r2SCAN+rVV10 predicts that HgLiTe$_2$Tl in I$\bar{4}$m2, No. 119 has a total magnetic moment per atom of 0.00 μ_B/atom. r2SCAN+rVV10 gives Ba2Mg2SeS3 in C2/m a total magnetic moment per atom of 0.00 μ_B/atom. HSE06 hybrid DFT predicts that BaO$_6$Sb$_2$ in P$\bar{3}$1m, No. 162 has a total magnetic moment per atom of 0.00 μ_B/atom. DFT (PBEsol) predicts that H$_9$LaMn in P$\bar{6}$m2, No. 187 has a total magnetic moment per atom of 0.08 μ_B/atom.